Calculated properties

BPSe4 [I-4] by HSE06 -> theoretical least direct gap 2.53 eV, theoretical band gap with spin-orbit coupling 1.96 eV
C3H9N9O2 [P21] by r²SCAN+rVV10 -> electrons per atom (filled shells, N 2p) 3.3, band centre from the valence band top (filled shells, N 2p) -4.79 eV
Cu3SeS [P63mc] by r2SCAN -> energy of formation -0.2 eV per atom
C20H12Cd3N14S6 [P-1] by HSE06 -> theoretical band gap 3.3 eV
C7H5N [Pc] by r²SCAN+rVV10 -> mean electron mass 2.60 electron masses
BaMgRhIn2 intermetallic [P4/mmm] by r2SCAN -> theoretical band gap 0.0 eV
Fe3O4 (iron oxide) [P2/m] by r²SCAN+U -> energy of formation -1.6 eV per atom [expt.: Fe3O4 (cubic, Fd-3m): formation enthalpy -1117 kJ/mol (293 K)]
RuAg2Zn5 [I4/mmm] by r2SCAN -> bulk modulus 125 GPa